{"formula": "tetragonal Hf4NiZn3", "sg": "P4/mmm", "xc": "r2SCAN", "ΔH_f [eV per atom]": -0.26}
{"formula": "tetragonal Sc2Ni4GaGe3", "sg": "P-4m2", "xc": "r2SCAN", "average partial charge on scandium by Bader partitioning [e]": 1.63, "average partial charge on nickel by Bader partitioning [e]": -0.54, "average partial charge on gallium by Bader partitioning [e]": 0.14, "average partial charge on germanium by Bader partitioning [e]": -0.41}
{"formula": "monoclinic Ag2PuBr8", "sg": "C2/m", "xc": "HSE06", "theoretical minimum vertical gap between the valence and conduction bands [eV]": 1.65}
{"formula": "orthorhombic KGdThTe6", "sg": "Amm2", "case": "155Gd Mössbauer spectroscopy", "xc": "r2SCAN+rVV10", "Gd IS (vs. SmPd3 source) [mm/s]": 0.64, "quadrupolar coupling constant at the Gd nucleus [mm/s]": 0.72, "gadolinium electric field gradient (V_zz) [×10²¹ V/m²]": 1.63, "Gd quadrupolar asymmetry parameter η_Q": 0.62}